First-principles data

At the rev-vdW-DF2 level, an R-type WS2/MoS2 heterobilayer (WS2 on top) with AbA BcB stacking (stacking listed bottom to top, anions in uppercase, layers strained to a common in-plane lattice constant) (remark: not checked against measurements) shows a change in electrostatic potential from the bottom vacuum to the top vacuum of -25.2 mV, an in-plane rigid-layer mode frequency of 20.0 cm⁻¹ and a rigid-layer breathing mode frequency of 33.5 cm⁻¹.
According to optB86b-vdW, a bilayer of MoSSe (Se-Mo-S from the bottom) on WSe2 in AbA AbA stacking (stacking listed bottom to top, anions in uppercase, layers strained to a common in-plane lattice constant) (remark: not checked against measurements) has a change in electrostatic potential from the bottom vacuum to the top vacuum of -753.4 mV.
At the HSE06-D3(BJ) on r2SCAN+rVV10 geometries level, a 5-layer stack of MoS2 in AbA CaC BcB CbC BcB stacking (sites labeled bottom to top, uppercase for anions and lowercase for cations) (remark: not checked against measurements) shows a change in electrostatic potential from the bottom vacuum to the top vacuum of 102.8 mV and a vertical 2D polarization (up is positive) of 0.910 pC/m.
At the optB86b-vdW level, the AbbA BcA stacking configuration of the parallel SnSe2-on-GaSe bilayer (stacking listed bottom to top, anions in uppercase, layers strained to a common in-plane lattice constant) (remark: not checked against measurements) shows a change in electrostatic potential from the bottom vacuum to the top vacuum of -98.3 mV, an in-plane rigid-layer mode frequency of 13.9 cm⁻¹ and a rigid-layer breathing mode frequency of 26.1 cm⁻¹.
According to optB86b-vdW, 2L α-In2Se3 (AbBcA/BaCcB, tetrahedral sides outward) (under +4% biaxial strain, stacking listed bottom to top, anions in uppercase) (remark: not checked against measurements; rough, as the gap is nearly or fully closed) has a change in electrostatic potential from the bottom vacuum to the top vacuum of 29.7 mV, an in-plane rigid-layer mode frequency of 14.4 cm⁻¹, a rigid-layer breathing mode frequency of 22.8 cm⁻¹ and an average electrostatic potential at the top-layer atoms relative to the bottom-layer atoms of 31.3 mV.
At the HSE06-D3(BJ) on r2SCAN+rVV10 geometries level, an antiparallel bilayer of SnS2 on HfS2 in AbC CbA stacking (sites lettered from the bottom, anions in capitals, strained to a common lattice) (remark: not checked against measurements) shows a change in electrostatic potential from the bottom vacuum to the top vacuum of 44.7 mV.
According to HSE06-D3(BJ) on r2SCAN+rVV10 geometries, 3L MoSe2 (AbA CaC AbA) (sites labeled bottom to top, uppercase for anions and lowercase for cations) (remark: not checked against measurements) has a change in electrostatic potential from the bottom vacuum to the top vacuum of 0.0 mV and a vertical 2D polarization (up is positive) of 0.000 pC/m.
At the HSE06-D3(BJ) on r2SCAN+rVV10 geometries level, an antiparallel bilayer of ZrS2 on H-MoTe2 midway between AbA BaC and AbA CbA stacking (stacking listed bottom to top, anions in uppercase, layers strained to a common in-plane lattice constant) (remark: not checked against measurements) shows a change in electrostatic potential from the bottom vacuum to the top vacuum of -136.0 mV.
According to optB86b-vdW, a bilayer of WSSe (Se-W-S from the bottom) on MoSSe (Se-Mo-S from the bottom) midway between AbA BcB and AbA CaC stacking (stacking listed bottom to top, anions in uppercase, layers strained to a common in-plane lattice constant) (remark: not checked against measurements) has a change in electrostatic potential from the bottom vacuum to the top vacuum of -1353.0 mV.
At the rev-vdW-DF2 level, monolayer PtS2 on monolayer GaS in antiparallel AbbA AcB stacking (stacking listed bottom to top, anions in uppercase, layers strained to a common in-plane lattice constant) (remark: not checked against measurements) shows a change in electrostatic potential from the bottom vacuum to the top vacuum of -74.9 mV.
According to optB86b-vdW, an antiparallel bilayer of HfSe2 on GaSe midway between AbbA BaC and AbbA CbA stacking (stacking listed bottom to top, anions in uppercase, layers strained to a common in-plane lattice constant) (remark: not checked against measurements) has a change in electrostatic potential from the bottom vacuum to the top vacuum of -46.3 mV.
According to HSE06-D3(BJ) on r2SCAN+rVV10 geometries, a 5-layer stack of WSe2 in AbA CaC BcB CbC BaB stacking (sites labeled bottom to top, uppercase for anions and lowercase for cations) (remark: not checked against measurements) has a change in electrostatic potential from the bottom vacuum to the top vacuum of 46.1 mV and a vertical 2D polarization (up is positive) of 0.408 pC/m.
At the rev-vdW-DF2 level, a parallel bilayer of SnS2 on ZrS2 in AbC BcA stacking (sites lettered from the bottom, anions in capitals, strained to a common lattice) (remark: not checked against measurements) shows a change in electrostatic potential from the bottom vacuum to the top vacuum of -71.4 mV, an in-plane rigid-layer mode frequency of 14.7 cm⁻¹ and a rigid-layer breathing mode frequency of 36.0 cm⁻¹.
According to optB86b-vdW, an anti-aligned HfS2 bilayer in the AbC AcB registry (sites labeled bottom to top, uppercase for anions and lowercase for cations) (remark: not checked against measurements) has a change in electrostatic potential from the bottom vacuum to the top vacuum of 46.3 mV, an in-plane rigid-layer mode frequency of 13.4 cm⁻¹, a rigid-layer breathing mode frequency of 31.3 cm⁻¹ and an average electrostatic potential at the top-layer atoms relative to the bottom-layer atoms of 37.8 mV.
At the rev-vdW-DF2 in Quantum ESPRESSO on VASP's geometries level, parallel-stacked bilayer InSe in the AbbA BccB configuration (sites labeled bottom to top, uppercase for anions and lowercase for cations) (remark: not checked against measurements) shows a change in electrostatic potential from the bottom vacuum to the top vacuum of -8.8 mV.
According to HSE06-D3(BJ) on r2SCAN+rVV10 geometries, an antiparallel bilayer of MoSe2 on WSe2 midway between AbA BaB and AbA CbC stacking (sites lettered from the bottom, anions in capitals, strained to a common lattice) (remark: not checked against measurements) has a change in electrostatic potential from the bottom vacuum to the top vacuum of -23.7 mV.